crystal  system  method  remark  mean QTAIM charge of the cations in cation plane 1 from the surface (top and bottom averaged) [e]  mean QTAIM charge of the cations in cation plane 2 from the surface (top and bottom averaged) [e]  mean QTAIM charge of the cations in cation plane 3 from the surface (top and bottom averaged) [e]  mean QTAIM charge of the cations in cation plane 4 from the surface (top and bottom averaged) [e]
unsupported 8-cation-layer ZrO₂ (1̄11) slab cleaved from the monoclinic P21/c phase  relaxed in-plane lattice parameters, as-cut surface areas, clean surfaces  r2SCAN+rVV10  not checked against measurements  2.64  2.68  2.67  2.67